Ga2B2N2SbAs (Cm) | r²SCAN | mass density: 5.766 g cm⁻³ | average nearest-neighbor distance: 1.830 angstrom | a-axis lattice constant: 12.73 angstrom | unit cell dimension b: 3.355 angstrom | cell parameter along the c axis: 5.847 angstrom | conventional unit-cell parameter β: 117.2 deg
Ca2MgRu2 (Immm) | GGA-PBEsol | mass density: 4.775 g cm⁻³ | average nearest-neighbor distance: 2.706 angstrom | a-axis lattice constant: 4.664 angstrom | unit cell dimension b: 4.945 angstrom | cell parameter along the c axis: 9.245 angstrom | average nearest-neighbor distance at the 3-coordinate Ru site: 2.535 angstrom
Sc5YO9 (P31m) | HSE | mass density: 4.454 g cm⁻³ | average nearest-neighbor distance: 2.104 angstrom | a-axis lattice constant: 5.908 angstrom | cell parameter along the c axis: 5.646 angstrom | mean first-shell distance at the Sc site: 2.192 angstrom
Ni6HfAl (P-6m2) | r²SCAN | mass density: 9.771 g cm⁻³ | average nearest-neighbor distance: 2.494 angstrom | a-axis lattice constant: 5.151 angstrom | cell parameter along the c axis: 4.125 angstrom | average nearest-neighbor distance at the 12-coordinate Ni site: 2.554 angstrom
MgCuF4 (P21/c) | r²SCAN | mass density: 4.087 g cm⁻³ | unit cell dimension b: 4.607 angstrom | cell parameter along the c axis: 5.681 angstrom | conventional unit-cell parameter β: 110.7 deg
gallium sesquioxide (Pnma) | r²SCAN | mass density: 5.374 g cm⁻³ | average nearest-neighbor distance: 1.865 angstrom | a-axis lattice constant: 5.555 angstrom | unit cell dimension b: 2.914 angstrom | cell parameter along the c axis: 14.31 angstrom | mean first-shell distance at the Ga site: 2.323 angstrom [experiment: Ga2O3 (α, R-3c): density 6.44 g/cm³ (X-ray density)]
GaAl2PN2 (P3m1) | GGA-PBEsol | mass density: 3.714 g cm⁻³ | average nearest-neighbor distance: 1.991 angstrom | a-axis lattice constant: 3.335 angstrom | cell parameter along the c axis: 8.480 angstrom | average nearest-neighbor distance at the 4-coordinate N site: 1.987 angstrom
ordered Ga0.5Al0.5P0.25Sb0.25As0.5 (Fmm2) | r²SCAN | mass density: 4.361 g cm⁻³ | average nearest-neighbor distance: 2.433 angstrom | a-axis lattice constant: 8.127 angstrom | unit cell dimension b: 8.129 angstrom | cell parameter along the c axis: 11.44 angstrom | mean nearest-neighbour (NN) distance of arsenic for a coordination number of 4: 2.474 angstrom
KLiTe (Pnma) | r²SCAN | mass density: 3.298 g cm⁻³ | average nearest-neighbor distance: 3.072 angstrom | a-axis lattice constant: 8.402 angstrom | unit cell dimension b: 4.940 angstrom | cell parameter along the c axis: 8.425 angstrom | average nearest-neighbor distance at the 16-coordinate K site: 3.763 angstrom
Be2Cd2Se3S (Cm) | r²SCAN | mass density: 4.943 g cm⁻³ | average nearest-neighbor distance: 2.304 angstrom | a-axis lattice constant: 13.00 angstrom | unit cell dimension b: 3.843 angstrom | cell parameter along the c axis: 6.967 angstrom | conventional unit-cell parameter β: 98.89 deg
ordered LiMg0.5Zn0.5Bi (P-4m2) | HSE | mass density: 5.862 g cm⁻³ | average nearest-neighbor distance: 2.873 angstrom | a-axis lattice constant: 4.711 angstrom | cell parameter along the c axis: 6.657 angstrom | average nearest-neighbor distance at the 8-coordinate Bi site: 2.884 angstrom
CsInH4 (F-43m) | r²SCAN | mass density: 3.023 g cm⁻³ | average nearest-neighbor distance: 2.038 angstrom | a-axis lattice constant: 8.209 angstrom | average nearest-neighbor distance at the 4-coordinate In site: 1.765 angstrom
Mg2Y2Au2AgZn (P-4m2) | r²SCAN | mass density: 8.090 g cm⁻³ | average nearest-neighbor distance: 2.972 angstrom | a-axis lattice constant: 4.862 angstrom | cell parameter along the c axis: 6.890 angstrom | average nearest-neighbor distance at the 8-coordinate Y site: 2.980 angstrom
Cs3SbF6 (R3) | r²SCAN | mass density: 4.480 g cm⁻³ | average nearest-neighbor distance: 2.392 angstrom | a-axis lattice constant: 7.109 angstrom | cell parameter along the c axis: 16.12 angstrom | mean nearest-neighbour (NN) distance of cesium for a coordination number of 6: 3.001 angstrom
Ga3Al5Sb8 (R3m) | r²SCAN | mass density: 4.678 g cm⁻³ | average nearest-neighbor distance: 2.664 angstrom | a-axis lattice constant: 4.358 angstrom | cell parameter along the c axis: 85.34 angstrom | average nearest-neighbor distance at the 4-coordinate Sb site: 2.668 angstrom
In4BP2Sb3 (R3m) | r²SCAN | mass density: 5.342 g cm⁻³ | average nearest-neighbor distance: 2.516 angstrom | a-axis lattice constant: 4.265 angstrom | cell parameter along the c axis: 53.12 angstrom | mean first-shell distance at the B site: 1.962 angstrom